DFT results

PBEsol gives InGa3P4 [Pm] (at 1.5 GPa) a computed band-gap energy of 1.03 eV.

r2SCAN+SOC predicts that Mg3Zn2In [No. 123] has a computed band-gap energy of 0.00 eV.